Calculated properties

At the HSE06 hybrid DFT level, TlAuI₂Br₂ (C2/c, No. 15) (remark: doubtful: it includes the strain energy of another functional's geometry) shows an energy of mixing from AuTlBr4 and AuTlI4 in the C2/m structure of -1.444 meV/atom.